aqueous [Mo(C4H3O6)(OH)(H2O)2] complex, octahedral, triplet, ligand bound by 1 alcohol O and 2 carboxyl O, protonated at alcohol O; ligand, in any protonation state: L-tartrate by B3LYP-D4/C-PCM with 12 explicit outer waters → mean Mo–O bond length (alcohol O of the ligand) 1.925 Å, avg. d(Mo–O_carboxyl) 2.137 Å, average Mo–OH bond length 1.903 Å, average Mo–Ow bond distance 2.095 Å, number of hydrogen bonds donated to outer-sphere water molecules 5, number of HOH···solute hydrogen bonds from the outer waters 4
Mn-doped InP (F-43m, 6.1×10²⁰ cm⁻³, 3.12% of In sites substituted), periodic array of neutral dopants, at the undoped r2SCAN+rVV10 lattice, site symmetry -43m, no spin-orbit coupling by TASK on r²SCAN geometries (remark: not checked against measurements) → energy of the VBM above the Fermi level for the undoped host at the same hole concentration, assuming rigid bands 0.183 eV, rigid-band density of states at the Fermi level of the undoped host at the same hole concentration 5.1e+21 per eV per cm³
second transition state for hydrolysis of the Si–N bond in the SiCN cluster model SiF3-N(CH3)SiH3 in water, 3 further explicit waters, in pure water, associative path; at this point: H transfer by ωB97M-V/SMD//B3LYP-D4 → Si(central)–N(leaving) Wiberg index 0.74, charge of the central Si in Knizia's intrinsic atomic orbital scheme 1.93 e, IAO charge q(N) of the leaving atom -1.03 e
reaction Ru(C6H6)(tmm)* → Ru(C6H6)* + tmm* on Ru(0001) precovered with 3.1 tmm per nm², 1.59 nm² cell, tmm: trimethylenemethane by optB88-vdW//rev-vdW-DF2 (remark: the same calculation in rev-vdW-DF2 missed its lab check on clean surfaces' barriers; only an estimate, as no saddle converged) → reaction barrier measured from the adsorbed reactant 6.61 eV, apparent activation energy relative to the gas-phase reactant 5.89 eV